First-principles data

Formula; System; Theory; Remark; Result
bare Mo(110) slab; "reaction [C6H5N]H* + Al(iBu)3 → [C6H5N]Al(iBu)2* + isobutane (Al(iBu)3 = triisobutylaluminium) at a full inhibitor layer of aniline (bound by aniline → C6H6N* + ½ H2; 2.6 per nm²), 1.54 nm² cell, gas at 10 Pa"; transition-state theory on r2SCAN+rVV10; "not checked against measurements; with estimated vibrations"; "log10 k_des (k_des in s⁻¹) for the gaseous product at 250 °C 11.0; log10 of the reaction probability at 250 °C -6.5"
bare TiN(100) slab; "Mo(CO)6 adsorbed on a full inhibitor layer of acetylacetone (enol) (bound by Hacac → C5H7O2* + ½ H2; 3.4 per nm²), 1.78 nm² cell"; r2SCAN+rVV10; "not checked against measurements; its electronic state is in doubt"; adsorption energy for molecular (undissociated) adsorption, negative if favorable -0.39 eV
Si0.5Ge0.5(100)-(2×1) slab with one H adsorbed on each atom of the surface dimers; reaction Si-H* + GeCl4 → Si-GeCl3* + HCl, 1.22 nm² cell, gas at 10 Pa; transition-state theory on optB88-vdW//r2SCAN+rVV10; "r2SCAN+rVV10 missed its lab check on sticking probabilities; one random arrangement of the alloy; other bonds change too; with estimated vibrations"; log k (base 10, k in s⁻¹) for the surface reaction from the adsorbed state at 250 °C -1.4
hydroxylated monoclinic HfO2(-111), with 2.3 terminal OH and 2.3 bridging OH per nm²; reaction Ru(dmbd)(CO)3 → Ru(dmbd)(CO)2* + CO (Ru(dmbd)(CO)3 = tricarbonyl(2,3-dimethylbutadiene)ruthenium), 1.31 nm² cell; ωB97M-V//r2SCAN+rVV10; not checked against measurements; "energy of the adsorbed products relative to the separated reactants -0.58 eV; ΔE, separated reactants → separated products 0.03 eV; gaseous product desorption energy 0.60 eV"
a-SiO2 (4.1 OH/nm²); "reaction O-[C3H9Si]* + LaCp3 → O-La(C5H5)2* + [C3H9Si]C5H5 (LaCp3 = tris(cyclopentadienyl)lanthanum) at a full inhibitor layer of (dimethylamino)trimethylsilane (bound by SiMe3(NMe2) + H* → SiC3H9* + C2H7N; 2.8 per nm²), 1.45 nm² cell, gas at 10 Pa"; transition-state theory on ωB97M-V//r2SCAN+rVV10; "not checked against measurements; a higher saddle may lie on the way; from a constrained structure, not a true saddle; one patch of a glass that a learned potential made; the slab has a lower form; the true top may be higher; with estimated vibrations"; "log k (base 10, k in s⁻¹) for the surface reaction from the adsorbed state at 250 °C -10.6; decadic logarithm of the reverse reaction rate constant, k in s⁻¹, at 250 °C 3.9; log10 of the reaction probability at 250 °C -19.7"
bare Cu(111) slab; "tricarbonyl(1,3-cyclohexadiene)ruthenium adsorbed on a full inhibitor layer of acetylacetone (enol) (bound by Hacac → C5H7O2* + ½ H2; 2.7 per nm²), less one molecule per cell,, 1.48 nm² cell"; transition-state theory on optB88-vdW//r2SCAN+rVV10; "not checked against measurements; the inhibitors move aside, over an unknown barrier; with estimated vibrations"; "Arrhenius activation energy of molecular desorption at 250 °C 1.06 eV; log10 k_des (k_des in s⁻¹) for desorption of the intact molecule at 150 °C 4.4; log10 k_des (k_des in s⁻¹) for desorption of the intact molecule at 250 °C 6.8; log10 k_des (k_des in s⁻¹) for desorption of the intact molecule at 350 °C 8.5"
a-WO3 with 4.1 OH/nm² (W native oxide model); "tetrakis(dimethylamido)hafnium adsorbed on a full inhibitor layer of butylphosphonic acid (bound by BuPO3H2 + OH* → PC4H10O3* + H2O; 1.4 per nm²), less one molecule per cell,, 1.46 nm² cell, gas at 10 Pa"; transition-state theory on optB88-vdW//r2SCAN+rVV10; "not checked against measurements; one patch of a glass that a learned potential made; with estimated vibrations"; log10 of the equilibrium site occupancy (fraction of sites) by the intact molecule at 250 °C, neglecting reactions -4.6
bare W(110) slab; "reaction Hf(NO3)4 → HfN4O12* (with its ring open) at a full inhibitor layer of acetic acid (bound by AcOH → C2H3O2* + ½ H2; 7.4 per nm²), 1.48 nm² cell, gas at 10 Pa"; transition-state theory on r2SCAN+rVV10; "not checked against measurements; from a constrained structure, not a true saddle; its electronic state is in doubt; other bonds change too; the adsorbed precursor is ionized, so this holds only at about one per cell; the inhibitors move aside, over an unknown barrier; the top may be a constrained point on the way into the layer; with estimated vibrations"; "log10 of net reaction events per site per second at 150 °C, disregarding competing reactions -8.7; log10 of net reaction events per site per second at 250 °C, disregarding competing reactions -7.6; log10 of net reaction events per site per second at 350 °C, disregarding competing reactions -6.8"
bare Co(0001) slab; "reaction [C2H5O]* + HfCl4 → Cl* + [C2H5O]HfCl3 at a full inhibitor layer of ethanol (bound by EtOH → C2H5O* + ½ H2; 5.4 per nm²), less one molecule per cell,, 1.47 nm² cell, gas at 10 Pa"; transition-state theory on optB88-vdW//r2SCAN+rVV10; "not checked against measurements; from a constrained structure, not a true saddle; other bonds change too; the reference layer relaxed to a lower form; the top may be a constrained point on the way into the layer; with estimated vibrations"; "log10 of net reaction events per site per second at 150 °C, disregarding competing reactions -0.2; log10 of net reaction events per site per second at 250 °C, disregarding competing reactions -0.2; log10 of net reaction events per site per second at 350 °C, disregarding competing reactions -0.2"
amorphous MoO3 with 4.1 OH per nm² (a model of molybdenum's native oxide); "reaction [C2H3O2]* + MoO2Cl2 → Cl* + [C2H3O2]MoO2Cl* at a full inhibitor layer of acetic acid (bound by AcOH + OH* → C2H3O2* + H2O; 4.1 per nm²), 1.46 nm² cell, gas at 10 Pa"; transition-state theory on ωB97M-V//r2SCAN+rVV10; "not checked against measurements; a structure isn't fully relaxed; from a constrained structure, not a true saddle; one patch of a glass that a learned potential made; the reference layer relaxed to a lower form; with estimated vibrations"; "Arrhenius activation energy of the reaction from the adsorbed state at 400 °C 0.75 eV; log k (base 10, k in s⁻¹) for the surface reaction from the adsorbed state at 400 °C 7.6; decadic logarithm of the reverse reaction rate constant, k in s⁻¹, at 400 °C 5.9; log10 of the gross forward rate per site in s⁻¹ at 400 °C, not corrected for the reverse reaction -0.9"
a-Al2O3 (7.2 OH/nm²); "reaction [C6H5O3P]H* + MoCl5 → [C6H5O3P]MoCl4* + HCl at a full inhibitor layer of phenylphosphonic acid (bound by PhPO3H2 + OH* → PC6H6O3* + H2O; 3.6 per nm²), less one molecule per cell,, 1.11 nm² cell, gas at 10 Pa"; transition-state theory on rev-vdW-DF2//r2SCAN+rVV10; "not checked against measurements; an unconfirmed saddle; one patch of a glass that a learned potential made; the reference layer relaxed to a lower form; the slab has a lower form; with estimated vibrations"; "log10 of net reaction events per site per second at 250 °C, disregarding competing reactions -11.5; log10 of net reaction events per site per second at 400 °C, disregarding competing reactions -9.5; log10 of net reaction events per site per second at 550 °C, disregarding competing reactions -8.1"
disordered RuO2 layer on Ru(0001), with 3.8 OH per nm² (a model of ruthenium's native oxide), carrying the product of O-H* + MoO2Br2 → O-MoO2Br* + HBr; reaction MoO2Br* + H2 → MoHOBr(OH)*, 1.57 nm² cell, gas at 10 Pa; transition-state theory on r2SCAN+rVV10; "not checked against measurements; one patch of a glass that a learned potential made; with estimated vibrations"; "log10 of the attempt frequency for reaction from the adsorbed state in s⁻¹ at 250 °C 10.2; log k (base 10, k in s⁻¹) for the surface reaction from the adsorbed state at 250 °C -1.3"
bare Ru(0001) slab; "reaction [C4H9Si]H* + Hf(NMe2)4 → [C4H9Si]Hf(NMe2)3* + HNMe2 (Hf(NMe2)4 = tetrakis(dimethylamido)hafnium) at a full inhibitor layer of butylsilane (bound by SiH3(nBu) → SiC4H10* + H2; 6.3 per nm²), less one molecule per cell,, 1.57 nm² cell"; rev-vdW-DF2//r2SCAN+rVV10; "not checked against measurements; from a constrained structure, not a true saddle; the reference layer relaxed to a lower form"; "apparent activation energy relative to the separated reactants 7.71 eV; transition-state energy relative to the adsorbed state 8.26 eV"
wurtzite-type CoO(0001) surface with a bridging OH coverage of 5.7 nm⁻² (model of the native oxide of Co); "MoCl5 adsorbed on a full inhibitor layer of butylphosphonic acid (bound by BuPO3H2 → PC4H10O3* + H*; 2.8 per nm²), 1.40 nm² cell, gas at 10 Pa"; transition-state theory on optB88-vdW//r2SCAN+rVV10; "not checked against measurements; this method nearly closes the oxide's gap; with estimated vibrations"; log10 of the equilibrium site occupancy (fraction of sites) by the intact molecule at 400 °C, neglecting reactions 0.0
pristine tetragonal W2N(001) adopting the β-Mo2N structure; "reaction HfCl4 → HfCl3* + Cl* at a full inhibitor layer of (dimethylamino)trimethylsilane (bound by SiMe3(NMe2) → SiC5H14N* + ½ H2; 2.0 per nm²), less one molecule per cell,, 1.46 nm² cell, gas at 10 Pa"; transition-state theory on optB88-vdW//r2SCAN+rVV10; "not checked against measurements; its electronic state is in doubt; the slab has a lower form; with estimated vibrations"; "Arrhenius activation energy of the reaction from the adsorbed state at 250 °C 0.38 eV; log k (base 10, k in s⁻¹) for the surface reaction from the adsorbed state at 250 °C 9.4; decadic logarithm of the reverse reaction rate constant, k in s⁻¹, at 250 °C 11.6; log10 of the gross forward rate per site in s⁻¹ at 250 °C, not corrected for the reverse reaction 4.1"
bare TaN(100) (cubic, distorted); reaction butanal → C4H7O* + H* (by C-H scission, on the surface's metal atoms), 1.54 nm² cell; rev-vdW-DF2//r2SCAN+rVV10; "r2SCAN+rVV10 missed its lab check on barriers; a lower path may exist; a structure isn't fully relaxed; its electronic state is in doubt; the ideal slab's distortion is peculiar to this cell"; apparent activation energy relative to the separated reactants -1.22 eV